Task: estimate the r²SCAN result for tetragonal ordered Cs₀.₂K₀.₈Br (I4/mmm).
Answer: volume 39.2 Å³/atom

Task: estimate the r²SCAN result for tetragonal Ba1 O8 Ta2 Th1 (I4̄).
Answer: volume 14.7 Å³/atom